Computed values

the (33-62) twin boundary in WC-type TaN was studied in r2SCAN (remark: not checked against measurements), where its W_sep referenced to bulk-cut surfaces after relaxation equals 3.99 J/m² and its perfect-crystal cleavage energy for the planes of the boundary equals 6.87 J/m².

Within optB88-vdW//rev-vdW-DF2, CCCHCHCHCHCHO* + O* -> CCCHCHCHCHCO* + OH* on Cu (111) (remark: not checked against measurements) is found to have a surface reaction energy ΔE, each adsorbate in its own cell of -0.08 eV.